Within vdW-DF3-opt2, KTa2Te4 (space group C2/m, monoclinic) is found to have a calculated band gap of 0.00 eV. Within Boltzmann equation in r2SCAN, with Si's mass set to 69.7, Cu2CdSiS4 (space group Pmn21, orthorhombic) (temperature: 300, mass of: Si, mass: 69.7) is found to have a share of the lattice thermal conductivity that is tunnelling between modes at 300 K by the Boltzmann equation in r2SCAN, with one element's mass changed of 3.11 %, a share of the heat-carrying phonons' scattering that is by four-phonon collisions at 300 K by the Boltzmann equation in r2SCAN, with one element's mass changed of 14.5 %, a free path beyond which half of the heat is carried at 300 K by the Boltzmann equation in r2SCAN, with one element's mass changed of 135.8 nm, a lattice thermal conductivity along a at 300 K by the Boltzmann equation in r2SCAN, with one element's mass changed of 4.37 W/(m K), a lattice thermal conductivity along b at 300 K by the Boltzmann equation in r2SCAN, with one element's mass changed of 3.50 W/(m K) and a lattice thermal conductivity along c at 300 K by the Boltzmann equation in r2SCAN, with one element's mass changed of 4.57 W/(m K).